Simulation summary

| crystal | system | method | remark | ionization potential [eV] |
|---|---|---|---|---|
| W2HfS3Se3 | sheet | vdW-DF | doubtful | 5.81 |
| MoSTe | sheet | RPBE | doubtful | 4.27 |
| WMoSe4 | sheet | hybrid DFT (HSE06) | - | 5.61 |
| Sn2S3Se | sheet | DFT (r2SCAN) | doubtful | 6.21 |
| BiCl3 | sheet, +1.2% biaxial strain in its plane | PBEsol+D3 | - | 7.66 |
| Sn2SSe | sheet | LAK | - | 4.45 |
| HfSnS4 | sheet | DFT-PBE | - | 6.61 |
| Hf3ZrSe4Te4 | sheet, +1.5% biaxial strain in its plane | DFT-PBE | - | 4.79 |
| MoS2 | sheet, +0.5% biaxial strain in its plane | LAK | - | 6.18 |
| MoO3 | sheet | vdW-DF | - | 8.36 |
| BiSBr | sheet, +1.5% biaxial strain in its plane | DFT-PBE | - | 6.75 |
| WSSe | sheet | hybrid DFT (HSE06) | doubtful | 6.16 |
| BiSbSeTe2 | sheet, +1.5% uniaxial strain in its plane, at right angles to a shortest lattice vector | DFT-PBEsol | - | 5.17 |
| Sn3PbO4 | sheet, +1.6% uniaxial strain in its plane, at right angles to a shortest lattice vector | optB86b-vdW | doubtful | 5.53 |
| SnScSbTe4 | sheet | DFT-PBE | doubtful | 4.48 |
| TeI | sheet | HSE06@PBE | - | 5.83 |
| InGaTe2 | sheet | PBE0@PBE | doubtful | 6.07 |
| MgI2 | sheet, -1.6% uniaxial strain in its plane, at right angles to a shortest lattice vector | HSE06@PBE | - | 6.84 |
| Bi2Sb2SeTe5 | sheet, +3% uniaxial strain along a shortest lattice vector, other dimensions held | RPBE | - | 5.17 |
| HfSeTe | sheet | PW91 | - | 5.34 |
| ZrSSe | sheet | DFT (r2SCAN) | doubtful | 6.21 |
| AgCrP2Se6 | sheet, +3.6% uniaxial strain in its plane, at right angles to a shortest lattice vector | DFT (LDA) | - | 5.46 |
| AlI3 | sheet | DFT-PBE | - | 6.22 |
| As2Te2Se | sheet | DFT-PBEsol | - | 4.96 |